We ran MACE-MPA-0 (machine-learned potential) on PtAu (space group R-3m) (remark: without LO-TO splitting) and found that its highest optical phonon frequency at Γ is 151 cm^-1.
When Cd6S3Se2Te (space group R3m, No. 160) is calculated with GGA-PBEsol, the frequency of the lowest Γ-point optical mode (negative values denote imaginary frequencies) is 19.54 cm^-1, the directionally averaged lattice thermal conductivity κ_L at 300 K is 3.741 W m-1 K-1, the κ_lat ⊥ c at 300 K is 4.137 W m-1 K-1, the κ_L,c(300 K) is 2.950 W m-1 K-1 and the lattice thermal conductivity (κ_xx + κ_yy + κ_zz)/3 at 300 K with one isotope per element is 3.811 W m-1 K-1.